compound & space group & system & method & result \\
\hline
K$_{2}$PdS$_{2}$(100) slab & Immm & 10.8 Å thick & DFT (LDA) & electron affinity 2.96 eV \\
IrCo6Ni & P-6m2 & neutral O interstitial, 24-atom cell, from the pure elements & DFT-PBEsol & E$_{f}$ 0.50 eV \\
SnGeO4 & C2/m & (001) surface, 7.4 Å film & hybrid DFT (HSE06) & theoretical minimum vertical band gap 4.343 eV \\
LaHf$_{2}$Ir$_{2}$ & I4/mmm & - & r2SCAN+SOC & volume per atom 22.4 Å³ per atom \\
KFeMo$_{2}$O$_{8}$ & P$\bar{3}$ & - & SCAN+rVV10 & largest atomic spin magnetic moment 4.169 μB \\
Ca$_{3}$PdIn$_{3}$Ge$_{2}$ & P31m & Al-on-Ge substitution, 1 of 6 replaced & r2SCAN+SOC & DOS near E$_{F}$ (about ±0.4 eV) 0.368 states/eV per atom \\
HfZrCTe & P$\bar{3}$m1 & neutral Hf antisite on the Zr site, periodic cell with 32 atoms & OFR2 & DOS near E$_{F}$ (about ±0.4 eV) 0.263 states/eV per atom \\
YbHg(110) slab & Pm$\bar{3}$m & 7.8 Å thick & DFT-PBEsol & surface energy γ 0.89 J/m² \\